Simulation summary

1. wurtzite AlN [P63mc], Be on Al's site next to Ga on Al's site: HSE06 total magnetization for charge state q = 0 1 μB, total magnetization for charge state q = -1 0 μB
2. delta-Sb2Te, Zr as a dilute alloying solute: r2SCAN+rVV10 (remark: it replaces Sb; with a chemical potential of 0.0 eV for the replaced atom) heat of solution ΔH_sol from the pure element -1.75 eV
3. CaSc2O4 [Cmcm], lithium-on-calcium substitution: r2SCAN with HSE06 band edges full width at half maximum of the emission band at 300 K for electron capture at charge 0 0.69 eV
4. Ag2Cu2TeO6 [C2/m], (110) surface, terminated by Cu over 2 O: r2SCAN surface relaxation Δz of the outer Cu atoms (relative to the slab center, outward positive) -0.28 Å